Computed values

Formula & System & Functional & Remark & Anion vertical detachment energy [eV] \\
\hline
gaseous NiH2 & name: nickel dihydride & ωB97M-V//ωB97X-D3(BJ) & not checked against measurements & 1.83 \\